Simulation summary

| compound | symmetry | case | method | remark | result |
|---|---|---|---|---|---|
| RuAs | Pnma | - | DFT-PBEsol | - | volume 15 Å³ per atom |
| tetragonal PtCaGe$_3$ | I4mm, #107 | - | DFT (r2SCAN) | - | energy of formation -0.6 eV per atom |
| orthorhombic Tl$_2$IBr | Cmcm, #63 | - | r²SCAN+rVV10 | - | hole mass in the heaviest direction 8.23 mₑ; holes' distance to the next band at their edge 0.22 eV; electrons' least distance to the next band, among the states near their edge 0.19 eV; holes' least distance to the next band, among the states near their edge 0.00 eV; mean hole mass within the layers 0.32 mₑ |
| trigonal Sn$_{12}$As$_2$P$_7$ | P3m1, #156 | - | DFT (r2SCAN) | - | mean ε2 of the transitions between bands from 800 to 2500 nm 73.9; mean absorption of a small sphere in water from 700 to 1350 nm 3.2 μm² per μm³; mean absorption of a small sphere in water from 400 to 700 nm 8.3 μm² per μm³ |
| ThGeTe | I4/mmm | - | r²SCAN+rVV10 | - | net moment 0.0 μB per atom |
| rhombohedral Sn$_2$CdCaO$_6$ | R3, #146 | - | hybrid DFT (HSE06) | - | energy of formation -1.8 eV per atom |
| tetragonal SnZnK | P4/nmm, #129 | - | DFT (r2SCAN) | - | volume 29 Å³ per atom |
| tetragonal SrHF$_3$ | P4/nmm, #129 | start: r²SCAN | G0W0 from r²SCAN | - | least direct gap by G0W0 from r2SCAN 11.69 eV; excess of the least direct gap over the band gap by G0W0 from r2SCAN 0.02 eV |
| orthorhombic NiScSi$_2$ | Cmcm, #63 | - | DFT (r2SCAN) | - | share of sunlight that a flat surface absorbs 46 %; plasmonic quality −ε1/ε2 at 633 nm 0.00; reflectance at 633 nm 46 % |
| hexagonal SnAuY | P6$_3$mc, #186 | - | DFT (r2SCAN) | - | energy of formation -0.9 eV per atom |
| tetragonal Ru$_2$YSi$_2$ | I4/mmm, #139 | - | DFT-PBEsol | - | calculated band gap 0.0 eV |
| rhombohedral LaLiTe$_2$ | R$\bar{3}$m, #166 | - | r²SCAN+rVV10 | - | change of the mean refractive index with pressure 44.13 10⁻³ per GPa; largest stress-optic coefficient 23.1 per TPa; largest acousto-optic figure of merit for longitudinal sound 160.84 10⁻¹⁵ s³/kg; largest Brillouin figure n⁷p²/ρv 1841.9 10⁻⁹ m² s/kg |
| monoclinic Ru$_4$Ni$_{16}$Ti$_3$P$_6$ | Cm, #8 | - | DFT (r2SCAN) | - | calculated band gap 0.0 eV |
| monoclinic Sn$_2$InCl$_5$ | P2$_1$/c, #14 | gap: HSE06, wavelength: 589, thickness: 500 | r²SCAN+rVV10 with independent particles and HSE06's gap, where absorption reaches 1 per μm | - | photon energy at which absorption reaches 1 per μm 3.47 eV |
| tetragonal AcBaSb | I4/mmm, #139 | - | DFT-PBEsol | - | resistivity at 300 K of a square wire 8 nm wide 91.4 μΩ cm |
| cubic BiAuLi$_2$ | Fm$\bar{3}$m, #225 | - | r²SCAN, for the best-conducting or the mean polarisation | above a zero of ε1 at 1.33 eV that is too damped to count | energy of the lowest plasmon for the best-conducting or the mean polarisation 11.25 eV |